HISS predicts that an interstitial N2 molecule in amorphous In-Zn oxide (In:Zn = 1:5) (Fermi level at the conduction band minimum, against N2 gas) (remark: a learned potential made the glass; not checked against measurements; without dispersion) has a standard deviation over sites beside voids of the formation energy (charge 0) of 0.56 eV. DFT-HSE06 gives interstitial N2 in amorphous Ga-Zn-O (Ga:Zn = 1:2) (Fermi energy at the conduction band edge, relative to gaseous N2) (remark: a learned potential made the glass; not checked against measurements; without dispersion) a standard deviation over sites beside voids of the formation energy (charge 0) of 0.29 eV.